Calculated properties

CaCo₅Zn₇ in No. 5, neutral Zn on the Co site (Zn_Co) (next to 4 Co and 6 Zn), 26-site supercell; HSE06; DOS near E_F (about ±0.4 eV): 0.253 states/eV per atom; spin polarisation near the Fermi level: 8.35 %; cell spin magnetic moment: 14.34 Bohr magnetons; maximum local spin moment: 2.096 Bohr magnetons
V₆AlSn in No. 200; r2SCAN (remark: doubtful: the average over energy may be far from the value at the Fermi level itself, and can even change the other way); DOS near E_F (about ±0.4 eV): 1.362 states/eV per atom
rocksalt CdO, W replacing Cd (W_Cd), 1 out of 16; r2SCAN+rVV10; DOS near E_F (about ±0.4 eV): 0.202 states/eV per atom
α-TiAu, Zn replacing Au (Zn_Au), 1 out of 16; r2SCAN; DOS near E_F (about ±0.4 eV): 0.527 states/eV per atom
Au3Ag7Sn in P3m1, neutral O interstitial, 33-atom cell; HSE06; DOS near E_F (about ±0.4 eV): 0.240 states/eV per atom
Ni₁₀AlGaAs₂ in No. 139; HSE06; DOS near E_F (about ±0.4 eV): 0.154 states/eV per atom
Ir₂AuZn₄ in No. 65; r2SCAN+D3(BJ)-ATM+SOC; DOS near E_F (about ±0.4 eV): 0.306 states/eV per atom
Sc₃Cu₄Si₂ in No. 189, neutral Si vacancy (V_Si), 27-site supercell; r2SCAN; DOS near E_F (about ±0.4 eV): 0.513 states/eV per atom
BaPd2SnSb in P4/nmm; HSE06; DOS near E_F (about ±0.4 eV): 0.427 states/eV per atom
Nb₂SSeTe₂ in No. 156; HSE06+D3(BJ) (remark: doubtful: the cell's symmetry or starting geometry may have kept it from a lower structure); DOS near E_F (about ±0.4 eV): 0.534 states/eV per atom
Ca3Cu4 in R-3, neutral N interstitial, 28-atom cell; HSE03; DOS near E_F (about ±0.4 eV): 0.375 states/eV per atom
LaCuZnGa2 in I-4m2, neutral Cu-on-Ga antisite, 25-atom cell; BEEF-vdW; DOS near E_F (about ±0.4 eV): 0.528 states/eV per atom
CaCu₆Sb₄ in No. 143, neutral Sb self-interstitial (Sbᵢ), 33-site supercell; r2SCAN+SOC; DOS near E_F (about ±0.4 eV): 0.360 states/eV per atom
Fe₄Pt₃Ni₅ in No. 6; PBEsol; DOS near E_F (about ±0.4 eV): 1.011 states/eV per atom; spin polarisation near the Fermi level: -44.68 %; maximum local spin moment: 2.890 Bohr magnetons
BaCuSn in No. 194, neutral Sn self-interstitial (Snᵢ), 24-site supercell; WC (remark: doubtful: a label or description may not fit the structure that was computed); DOS near E_F (about ±0.4 eV): 0.563 states/eV per atom
BaZn₂AlSn in No. 107, Ga replacing Al (Ga_Al), 1 out of 5; r2SCAN; DOS near E_F (about ±0.4 eV): 0.323 states/eV per atom